Computed values

| Formula | Space group | Case | Functional | Remark | Density of states within about 0.4 eV of the Fermi energy [states/eV per atom] |
|---|---|---|---|---|---|
| cubic MgRhPdZn | F-43m, #216 | indium at the magnesium position, 1/8 substitution | LDA | doubtful | 0.242 |
| Hf2PtAl2 | P4/mbm | Zn substituting for Al, 1 in 16 | optB88-vdW | - | 0.432 |
| orthorhombic Ba5Pt2In | Fmmm, #69 | - | optB88-vdW | - | 0.737 |
| trigonal Mg3Y3IrCuZn | P3, #143 | neutral interstitial oxygen, calculated in a cell of 27 atoms | r2SCAN | - | 0.669 |
| monoclinic ZrNi3Ge2Si2 | Pm, #6 | neutral antisite silicon on the germanium sublattice (6-fold site), calculated in a cell of 32 atoms | HSE06 | - | 0.290 |
| tetragonal MgTa2Pd9 | P4/mmm, #123 | - | PBEsol | - | 0.483 |
| Ti2Se3 | R-3 | Sn substituting for Ti (site 3 of 3), 6.25% Sn | PBEsol | - | 0.630 |
| SrInBi2 | P4/mmm | - | r2SCAN | - | 0.452 |